Q: What does TASK give for N_O with added F near the a-HfO2/a-In2O3 interface (z = 2.3 Å into amorphous In2O3, with z = 0 at interface 1) (remark: one site in one model; a metastable level in HSE06; the glass itself may hold the carrier; includes a wider rearrangement of the stack; an unsure charge correction; its depth differs with its charge; the same calculation in HSE06 missed its lab check)?
A: The transition level above valence band of amorphous In2O3 (+6/+5) is 0.67 eV.